At the r2SCAN, from the optical spectrum level, YZr₂N₃ (#139) shows an intraband plasma energy ħω_p of 6.29 eV.
According to r2SCAN, from the optical spectrum, ScTi₄N₆ (#63) (wavelength: 5000, thickness: 10) has an intraband plasma energy ħω_p of 2.55 eV.
At the r2SCAN, from the optical spectrum level, CdSbP (#156) shows an intraband plasma energy ħω_p of 5.94 eV.
At the r2SCAN, from the optical spectrum level, NbNi₄ (#87) shows an intraband plasma energy ħω_p of 2.98 eV.
According to r2SCAN, from the optical spectrum, TiNbCu (#129) has an intraband plasma energy ħω_p of 5.18 eV.
According to r2SCAN, from the optical spectrum, V₅C₂ (#12) has an intraband plasma energy ħω_p of 2.13 eV.
At the r2SCAN, from the optical spectrum level, TbZnSn (#194) shows an intraband plasma energy ħω_p of 2.32 eV.
At the r2SCAN, from the optical spectrum level, HfCu (P4/nmm) shows an intraband plasma energy ħω_p of 4.88 eV.
At the r2SCAN, from the optical spectrum level, Ho5Tl2Sb2 (Cmce) shows an intraband plasma energy ħω_p of 1.48 eV.
At the r2SCAN, from the optical spectrum level, B2 PdCu shows an intraband plasma energy ħω_p of 6.04 eV.
At the r2SCAN, from the optical spectrum level, Sc₂In₂Se (#166) shows an intraband plasma energy ħω_p of 4.34 eV.
At the r2SCAN+rVV10, from the optical spectrum level, CoTi6N4 (Cmcm) shows an intraband plasma energy ħω_p of 3.23 eV.
According to r2SCAN, from the optical spectrum, Sc₃ZrO (#123) has an intraband plasma energy ħω_p of 2.37 eV.
At the r2SCAN+rVV10, from the optical spectrum level, SrBi₂ (#12) shows an intraband plasma energy ħω_p of 3.66 eV.
At the r2SCAN, from the optical spectrum level, KTa₂Te₄ (#12) (wavelength: 1550, thickness: 10) shows an intraband plasma energy ħω_p of 1.67 eV.
According to r2SCAN+rVV10, from the optical spectrum, Ta₃Mo₃N₄ (#99) has an intraband plasma energy ħω_p of 4.97 eV.
At the r2SCAN+rVV10, from the optical spectrum level, NbMo₅ (#65) shows an intraband plasma energy ħω_p of 7.54 eV.
At the r2SCAN, from the optical spectrum level, Li6Sr5 (Cmmm) shows an intraband plasma energy ħω_p of 3.85 eV.
At the r2SCAN+rVV10, from the optical spectrum level, Nb5Sb4 (I4/m) shows an intraband plasma energy ħω_p of 2.76 eV.
According to r2SCAN, from the optical spectrum, L10 PdZn (#123) has an intraband plasma energy ħω_p of 7.43 eV.
According to r2SCAN, from the optical spectrum, Hf₅Sn₃O (#193) has an intraband plasma energy ħω_p of 3.11 eV.
According to r2SCAN, from the optical spectrum, LaC (#139) has an intraband plasma energy ħω_p of 5.01 eV.
According to r2SCAN, from the optical spectrum, Ca₈MnFe₂N₈ (#12) has an intraband plasma energy ħω_p of 1.16 eV.
At the r2SCAN, from the optical spectrum level, ordered Cu₃Sn₀.₅Ge₀.₅ (#25) shows an intraband plasma energy ħω_p of 6.90 eV.
According to r2SCAN, from the optical spectrum, LaNi₄Rh (#65) has an intraband plasma energy ħω_p of 3.76 eV.
At the r2SCAN, from the optical spectrum level, SrMgPd (#62) shows an intraband plasma energy ħω_p of 3.98 eV.
According to r2SCAN, from the optical spectrum, Ca₂ZnGa₃ (#187) has an intraband plasma energy ħω_p of 4.86 eV.
According to PBEsol, from the optical spectrum, La₅Sn₂Bi₂ (#64) (wavelength: 633, thickness: 10) has an intraband plasma energy ħω_p of 1.65 eV.
According to r2SCAN, from the optical spectrum, La₂Al₃Sn (#191) has an intraband plasma energy ħω_p of 3.18 eV.
At the r2SCAN, from the optical spectrum level, Ca₄RhAu (#15) shows an intraband plasma energy ħω_p of 2.74 eV.
At the r2SCAN, from the optical spectrum level, Nb₆SiC₃ (#11) shows an intraband plasma energy ħω_p of 2.47 eV.
At the r2SCAN, from the optical spectrum level, MnP-type PtGe (#62) shows an intraband plasma energy ħω_p of 4.55 eV.